Experimentally, unstrained BaCu2S2 (α, Pnma) has a band gap of 2.3 eV.
Q: What does PBEsol give for BaCu2S2 (space group I41/amd) (-2% biaxial strain in the (001) plane)?
A: The calculated Eg^dir is 1.343 eV.

Task: estimate the r²SCAN result for SnZrBr6 (space group R-3).
Answer: ΔEf -1.43 eV atom⁻¹

Q: What does r²SCAN+SOC give for TiNbGaAl (space group Pmmm)?
A: The ΔEf is -0.45 eV atom⁻¹.

Task: estimate the PBEsol result for Hg4MgSe4Te (space group Imm2) (remark: without LO-TO splitting).
Answer: highest-frequency Γ mode without LO–TO splitting 275 cm^-1

Q: What does r²SCAN give for Mg2Cd2SeTe3 (space group Fmm2)?
A: The ΔEf is -0.88 eV atom⁻¹.

Task: estimate the r²SCAN result for CsRbP2F8 (space group C2).
Answer: ΔEf -2.67 eV atom⁻¹

Q: What does r²SCAN give for BaLaSn2O6 (space group Fm-3m)?
A: The ΔEf is -2.38 eV atom⁻¹.

Q: What does MACE-MPA-0 (machine-learned potential) give for YGa2Cu3O6 (space group C2/m)?
A: The transverse wave speed cT in a polycrystalline solid is 2.875 km s⁻¹ and the Debye temperature from elastic constants is 410.9 K.

Q: What does r²SCAN give for Ag2CdHfS2Te2 (space group Fmm2) (remark: without LO-TO splitting)?
A: The highest-frequency Γ mode without LO–TO splitting is 341 cm^-1.

Task: estimate the HSE06 result for Zn2Ge2P3Sb (space group C2) (-1.2% uniaxial strain along [010]) (remark: without LO-TO splitting).
Answer: highest-frequency Γ mode without LO–TO splitting 383 cm^-1

Task: estimate the HSE06+D3(BJ) result for NbMo3S2Se6 (space group P3m1).
Answer: volume per atom 18.6 Å³ per atom

Task: estimate the r²SCAN result for BeZnSi2As4 (space group I-4).
Answer: harmonic mean of the directional hole effective masses 0.223 m_e